Rb3CdH5 in I4/mcm, No. 140
functional: DFT-PBEsol
remark: without LO-TO splitting
highest phonon wavenumber at q = 0 (without LO–TO splitting): 1435 cm^-1

Be2Zn4Se4STe in P1
functional: AM05
hole eff. mass (directional harmonic avg.): 0.347 mₑ

Ru2Al3 in I4/mmm, +3.38% shear strain between [100] and [001]
functional: PET-MAD-S 1.6 (machine-learned potential)
lowest optical-branch frequency at the BZ center (negative for an imaginary mode): 145.7 cm^-1

YAg3P in P4mm, No. 99
functional: mBEEF
cell volume per atom: 19.7 Å³/atom